Calculated properties

We ran r2SCAN meta-GGA on InRuO3 (R3c) and found that its atomic volume is 12 Å^3/atom.